When Sn on Ga's site next to a vacancy of O in β-Ga2O3 in C2/m (charge +1, on the O site with 3 Ga at 1.84 to 1.94 Å and the Ga site with 4 O at 1.84 to 1.87 Å, atom: Ga with 5 O at 1.91 to 2.03 Å, 2.1 Å from the defect) is calculated with r2SCAN ΔSCF (remark: such values missed their lab check, which had only other elements), the core-level Ga 2p binding-energy shift (relative to the same site in the perfect crystal) is 0.65 eV, the core-level Ga 2p binding-energy shift (relative to the mean over Ga's sites in the perfect crystal) is 0.61 eV, the initial-state part of the Ga 2p shift (relative to the same site in the perfect crystal) is 0.89 eV and the final-state (screening) part of the Ga 2p shift (relative to the same site in the perfect crystal) is -0.24 eV. When surface-bound MoO(NH<sub>2</sub>)Cl<sub>2</sub> on (001)-oriented, Mo/N-terminated beta-phase Mo<sub>2</sub>N is calculated with optB88-vdW//rev-vdW-DF2 (remark: the same calculation in rev-vdW-DF2 missed its lab check), the formation energy (against Mo(s), HCl(g), NH3(g), H2O(g) and H2(g)) is -6.12 eV. We ran r2SCAN+rVV10 on an orthorhombic (Pca2_1) Hf<sub>0.5</sub>Zr<sub>0.5</sub>O<sub>2</sub>(001) ferroelectric capacitor with Mo(110) electrodes at zero bias (8 cation planes thick, ordered alloy, at -1% biaxial strain, bcc Mo strained to fit the film, abrupt single-domain model, polarization counted from cubic fluorite, at the interface that the polarization points away from) (remark: not checked against measurements) and found that its areal density of contacts from the film's O to the electrode's Mo is 18.0 per nm², its shortest length of contacts from the film's O to the electrode's Mo is 2.06 Å, its mean length of contacts from the film's O to the electrode's Mo is 2.16 Å, its areal density of contacts from the film's Hf to the electrode's Mo is 15.5 per nm², its shortest length of contacts from the film's Hf to the electrode's Mo is 3.03 Å and its mean length of contacts from the film's Hf to the electrode's Mo is 3.47 Å. When HfO<sub>2</sub> (Pca2₁) doped with Ti at 18.8% of the cation sublattice (fully relaxed, one Hf<sub>26</sub>Ti<sub>6</sub>O<sub>64</sub> special quasirandom structure (SQS), single-domain, x_1 along the long axis and x_3 along P, with P referenced to fluorite) is calculated with r2SCAN+rVV10 (remark: not checked against measurements; uncertain, as one strain is very soft), the piezoelectric constant d31 is -12.1 pm/V, the piezoelectric constant d32 is -2.7 pm/V, the piezoelectric constant d15 is -10.9 pm/V and the piezoelectric constant d24 is 7.6 pm/V.